## bare (0001)-oriented ruthenium surface, ordered monolayer of the thiol C12H10S (R-SH → RS* + ½ H2, R = biphenyl-4-yl), Γ = 3.97 molecules nm⁻², 2/cell
rev-vdW-DF2 results
mean number of bonds to the surface: 3 per molecule
mean bond length from the molecule's S to the surface's Ru: 2.33 Å